Calculated properties

laurite (ruthenium disulfide), (110) face, thickness t = 7.9 Å by MS2 → electron affinity 4.51 eV
Mo2SSe3, sheet by HISS+SOC (remark: doubtful) → electron affinity 4.12 eV
Pt2SSe3, neutral Pt-on-Se antisite (site 1 of 2) in a sheet, 24-atom cell by HISS (remark: doubtful) → electron affinity 4.31 eV
Cs3Cl2Br in P-3m1, #164, (11-20) face, thickness t = 9.9 Å by PBEsol+D3(BJ) → electron affinity 1.33 eV
MnS2 (manganese disulfide) in R-3m, #166, two-dimensional (2D) nanosheet, 4-layer by HSE06 (remark: doubtful) → electron affinity 5.55 eV
Mg2SiO4 (magnesium orthosilicate) in Fddd, #70, (010) face, thickness t = 4.7 Å by optB88-vdW → electron affinity 3.89 eV
ZrSn2S2Se4 in Cm, #8, two-dimensional (2D) nanosheet, 2-layer by r2SCAN+D3(BJ) (remark: doubtful) → electron affinity 5.73 eV
Cd3Zn2S2Te3 in Imm2, #44, (100) face, thickness t = 8.6 Å by HISS → electron affinity 3.58 eV
K4AgCl5 in I4, #79, (100) face, thickness t = 14.3 Å by PBEsol → electron affinity 2.03 eV
YAgSe2 in P-3m1, #164, (10-10) face, thickness t = 13.9 Å by HISS → electron affinity 3.87 eV
Bi5SbSe3Te6 in Cm, sheet, 2 layers by r2SCAN+D4 (remark: doubtful) → electron affinity 4.79 eV
HfS2 (hafnium disulfide) in Fd-3m, #227, (001) face, thickness t = 5.1 Å by r2SCAN+D3(BJ) → electron affinity 4.38 eV
PbSnSTe in P2_1/m, #11, (010) face, thickness t = 10.8 Å by HSE06 → electron affinity 3.72 eV
RbO4I in I4_1/a, #88, (100) face, thickness t = 9.0 Å by r2SCAN → electron affinity 4.81 eV
LiAuC2 in P-6m2, #187, (11-20) face, thickness t = 13.1 Å by r2SCAN → electron affinity 4.72 eV
AlSb in P42/mnm, (001) surface, 10.9 Å film by r2SCAN+D3(BJ) → electron affinity 4.03 eV; vs measured: AlSb (cubic, F-43m): electron affinity 3.6 eV